Computed values

With HSE06 hybrid DFT, we obtain for Ca on the Ga site in β-Ga2O3 (charge +1, spin 1, on the Ga site with 6 O at a mean 2.00 Å, about C1 symmetry, nucleus: Ga with 4 O at 1.81 to 1.88 Å, 3.59 Å from the atom with the most spin) (remark: the isotropic part lacks core polarization) a ⁶⁹Ga principal hyperfine coupling constant (smallest in magnitude) of -29.9 MHz, a gallium-69 hyperfine parameter along the principal axis of second-strongest coupling of -30.1 MHz and a ⁶⁹Ga principal hyperfine coupling constant (largest in magnitude) of -31.2 MHz.
With RPBE, we obtain for a single sodium atom on the (110) face of copper (remark: the same calculation in r2SCAN+rVV10 missed its lab check on metal adatoms) an E_b of the adatom relative to the free atom (negative = bound) of -1.686 eV.
With ωB97X-D3(BJ), we obtain for the gas-phase protolysis WH2Cp2 + CH3CH2OH → WH(CH3CH2O)Cp2 + H2 a bond length r(W–H) (reactant 1, reacting bond) of 1.70 Å, a Mayer bond index for the W-H bond that reacts in the first reactant of 0.90, a Hirshfeld partial charge on the W atom of the first reactant of 0.17 e, a separation between the H and O atoms of the second reactant's reacting bond of 0.96 Å and a BO_Mayer(H–O) of the reacting bond in reactant 2 of 0.98.
With HSE06 on r²SCAN geometries, we obtain for an O atom (bonded to 4 Zn at 1.97 to 2.00 Å) in non-crystalline In–Ga–Zn oxide with [In]:[Ga]:[Zn] = 1:3:6 (quenched structure 7, no defects) (remark: such values missed their lab check; a learned potential made the glass) a C_Q (e²qQ/h) of ¹⁷O of 1.80 MHz.
Calculations on the band of the bend of OH bonded to Ga (the higher in wavenumber of 2 such; one mode per cell) at the reacting site before the step O-H* + O-AlCl2* → (O)2AlCl* + HCl (earlier: AlCl3 monomer binds at O-H and loses Cl as HCl) on amorphous InGaZnO4 with 6.9 OH/nm² (computational cell 1.2 nm² in area) with DFT (PBEsol) (remark: such values missed their lab check in r2SCAN+rVV10; one small patch, and a learned potential made the glass; other bonds also changed, which the equation doesn't show) yield a ν̃_harm of 860 cm^-1.
With LDA on rescaled PBEsol geometries, we obtain for a kink in the close-packed A ledge with a square microfacet on the (111) surface plane of Ir (space group Fm-3m, No. 225) (from the unreconstructed (15 13 23) vicinal surface, kink spacing 12.2 Å, terrace width 8.9 Å) (remark: the same calculation in r2SCAN+rVV10 missed its lab check; not converged with the slab's thickness or the k-mesh) an energy cost of forming a single kink of 299 meV, an estimated mean kink–kink distance for noninteracting thermal kinks at T = 25 °C of 16000 nm, an estimated mean kink–kink distance for noninteracting thermal kinks at T = 200 °C of 210 nm and an estimated mean kink–kink distance for noninteracting thermal kinks at T = 400 °C of 24 nm.
Calculations on an ordered monolayer of the thiol C10H5F17S (R-SH → RS* + ½ H2, R = 1H,1H,2H,2H-perfluorodecyl) on bare CoSi2(111), ending in a Si-Co-Si trilayer (3.28 × 10¹⁴ molecules/cm², 2 per cell) with BEEF-vdW on rev-vdW-DF2 geometries (remark: not checked against measurements) yield a SAM formation energy per molecule vs the unfunctionalized surface and gas-phase precursor (negative if exothermic) of -1.88 eV and a bare-substrate work function of 5.37 eV.
With DD-r²SCAN, we obtain for H in an interstitial position neighboring F in an interstitial position in bixbyite In2O3 (space group Ia-3, No. 206) (spin state with total moment 1 μB for defect charge +1 and 0 μB for defect charge 0) (remark: such barriers missed their lab check, and real ones can be far lower) a classical e⁻ capture barrier (CCD curve crossing, q_initial = +1) of 0.44 eV.
With DD-PBE0 on HSE06 geometries, we obtain for a vacancy on the O sublattice neighboring Zr on the Hf site in m-HfO2 (charge -1, spin 1/2, on the O site with 4 Hf at a mean 2.20 Å, about C1 symmetry, nucleus: Hf with 6 O at 2.02 to 2.28 Å, 3.28 Å from the atom with the most spin) a Voronoi atomic spin population ρ of 0.064 electrons.
Calculations on an O atom (bonded to 1 In and 3 Zn; 3.19 Å from the defect) at interstitial H (charge -1; as a hydroxyl; nearest metals In at 2.4 Å, In at 2.6 Å, Zn at 2.7 Å, Zn at 2.7 Å and In at 2.8 Å) in amorphous In-Zn oxide (In:Zn = 2:1) with r2SCAN meta-GGA (remark: such values missed their lab check; a learned potential made the glass; it may ionize in a larger cell; metals trap two of the electrons, and in HSE06 such forms are almost never as stable as charge +1) yield a C_Q (e²qQ/h) of ¹⁷O of 1.40 MHz and a η_Q of 0.81.
With ωB97X-D3(BJ), we obtain for the silyl-transfer reaction TaI5 + Si2Cl6 → Ta(SiCl3)I4 + SiCl3I in the gas phase an interatomic distance R(Si-I) of the newly created bond in the second product of 2.39 Å, a Mayer bond order (MBO) of the newly formed Si–I bond in the second product of 1.24 and a Hirshfeld atomic charge of Si in the second reaction product of 0.29 e.
Calculations on wurtzite AlN with O on 6.25% of the anion sites and compensating vacancies on 2.08% of the cation sites ((0001) film at +1% biaxial strain, Al47N45O3 cell, uniform polarization reversal through the layered hexagonal structure) with DFT (PBEsol) (remark: the same calculation in r2SCAN+rVV10 missed its lab check; real films switch at far lower fields) yield an intrinsic E_c from the steepest slope of the path (forward) of 30.5 MV/cm and an intrinsic coercive field from the maximum slope of the switching path, backward of 30.5 MV/cm.